Simulation summary

| crystal | symmetry | method | result |
|---|---|---|---|
| BaZn11Al | C2/m | r2SCAN | principal component of the electric field gradient at the barium site 4.45 ×10²¹ V/m²; (Vxx − Vyy)/Vzz at the Ba site 0.16; magnitude of CQ(Ba) 25.4 MHz; frequency of the uppermost Ba NQR line 12.8 MHz; principal component of the electric field gradient at the aluminum site -0.65 ×10²¹ V/m²; (Vxx − Vyy)/Vzz at the Al site 0.86 |
| C₁₃H₁₂N₄O₃S | P2₁/m | r2SCAN+rVV10 shifted to the HSE06 gap | theoretical absorption onset relative to the band gap 0.12 eV; photon energy hν at the 10 per micron onset of direct absorption 2.67 eV; direct-transition absorption coefficient α(589 nm) 0.00 per μm; ideal solar conversion efficiency of a 0.5 micron thick PV cell without phonon-assisted absorption 8.8 % |
| IrAgLa₂O₆ | R3̄ | r2SCAN | elastic tensor component C15 -18.6 GPa |
| difluorobenzene | P2₁/c | r2SCAN+rVV10 | average QTAIM atomic volume of C 10.4 Å3; average QTAIM atomic volume of H 6.2 Å3; average QTAIM atomic volume of F 15.3 Å3 |